DFT (PBEsol) predicts that SnSO3 in No. 11 (in the PbSO3 lattice) has an electron band mass of 0.65 mₑ.
WC predicts that a 2D form of SnMgSSe (biaxially strained in plane by +2.25%) has an electron band mass of 0.22 mₑ.
DFT-LDA predicts that InAlTeS2 in Cm (remark: doubtful: the gap is so narrow that the bands may be inverted) has an electron band mass of 0.14 mₑ.
HLE17 gives C3H9ISn in P21/m (remark: doubtful) an electron band mass of 1.17 mₑ.
rVV10 predicts that C10H4F2O2S in No. 62 (external pressure of 6 GPa) (remark: doubtful: the result may have an error that comes from the set-up or the analysis) has an electron band mass of 2.12 mₑ.
r2SCAN meta-GGA gives In2AlN3 (indium aluminum nitride) in No. 156 (+1.5% [0001] uniaxial strain) an electron band mass of 0.11 mₑ.
DFT-LDA predicts that NbSeSH in R3m (-1.5% uniaxial strain along [11-20]) (remark: doubtful) has an electron band mass of 0.64 mₑ.
r²SCAN+D3(BJ) predicts that CsRbCa2Bi2 in P4mm has an electron band mass of 0.19 mₑ.
rVV10 gives C10H10Cl2ZnN6O2 in No. 2 (remark: doubtful) an electron band mass of 4.36 mₑ.
r2SCAN meta-GGA gives Cs2RbIrO6 (cesium rubidium iridium oxide) in No. 225 an electron band mass of 1.26 mₑ.
r2SCAN meta-GGA gives YTaO4 (yttrium tantalum oxide) in No. 36 (remark: doubtful) an electron band mass of 1.59 mₑ.
r2SCAN meta-GGA predicts that Cd2Al2O5 (cadmium aluminum oxide) in No. 160 has an electron band mass of 0.26 mₑ.
rev-vdW-DF2 predicts that AgAuGa2O4 (silver gold gallium oxide) in No. 5 has an electron band mass of 0.46 mₑ.
HSEsol gives Te in No. 76 an electron band mass of 0.57 mₑ. Experimentally, Te (P3121) has an electron mass of 0.08 m_e (density-of-states).
r2SCAN meta-GGA predicts that MgGeO3 in No. 146 has an electron band mass of 0.34 mₑ.
GFN1-xTB (tight binding) predicts that 21R-SiC in R3m (+4.5% shear strain between [1-100] and [11-20]) has an electron band mass of 0.57 mₑ. When unstrained SiC (α, P63mc) is measured, the electron mass is 0.6 m_e (averaged effective mass).